First-principles data

PtPd₃ (space group P6̄m2, hexagonal) | PBEsol+DMFT | largest long-lived d-shell local moment in the paramagnetic state 0.120 μB | maximum equal-time d-shell moment 0.735 μB | quasiparticle mass renormalization 1.175
BaCoNiAs₂ (space group I4̄m2, tetragonal), lattice parameters set to BaCoNiP₂ values | PBEsol+DMFT | largest long-lived d-shell local moment in the paramagnetic state 0.391 μB | maximum equal-time d-shell moment 1.461 μB | quasiparticle mass renormalization 1.424
CuNb₂Sb₃ (space group P4̄m2, tetragonal) | PBEsol+DMFT | largest long-lived d-shell local moment in the paramagnetic state 0.190 μB | maximum equal-time d-shell moment 1.767 μB | quasiparticle mass renormalization 1.137
BaV2P2 (space group I4/mmm) | PBEsol+DMFT | largest long-lived d-shell local moment in the paramagnetic state 0.452 μB | maximum equal-time d-shell moment 1.911 μB | quasiparticle mass renormalization 1.517
AlB2-type TiB₂ | PBEsol+DMFT | largest long-lived d-shell local moment in the paramagnetic state 0.000 μB | maximum equal-time d-shell moment 1.552 μB | quasiparticle mass renormalization 1.087
LiNi₂Sb (space group Fm3̄m, cubic) | PBEsol+DMFT | largest long-lived d-shell local moment in the paramagnetic state 0.083 μB | maximum equal-time d-shell moment 0.919 μB | quasiparticle mass renormalization 1.355
InFeB₂O₆ (space group R3̄, rhombohedral) | PBEsol+DMFT (remark: not the ground state) | largest long-lived d-shell local moment in the paramagnetic state 4.736 μB | maximum equal-time d-shell moment 4.760 μB
Sc₂Ti₄C₃ (space group C2/m, monoclinic), lattice parameters set to Zr₄Sc₂C₃ values | PBEsol+DMFT | largest long-lived d-shell local moment in the paramagnetic state 0.137 μB | maximum equal-time d-shell moment 1.571 μB | quasiparticle mass renormalization 1.127
Ta₃Mo₂ (space group R3̄m, rhombohedral) | PBEsol+DMFT | largest long-lived d-shell local moment in the paramagnetic state 0.040 μB | maximum equal-time d-shell moment 1.712 μB | quasiparticle mass renormalization 1.026
ScRhPtZn (space group F4̄3m, cubic) | PBEsol+DMFT | largest long-lived d-shell local moment in the paramagnetic state 0.070 μB | maximum equal-time d-shell moment 1.120 μB | quasiparticle mass renormalization 1.052
PdPtNi₂GeSi (space group P4mm, tetragonal) | PBEsol+DMFT | largest long-lived d-shell local moment in the paramagnetic state 0.000 μB | maximum equal-time d-shell moment 0.959 μB | quasiparticle mass renormalization 1.100
Ni3In2Bi (space group P6/mmm) | PBEsol+DMFT | largest long-lived d-shell local moment in the paramagnetic state 0.073 μB | maximum equal-time d-shell moment 0.965 μB | quasiparticle mass renormalization 1.284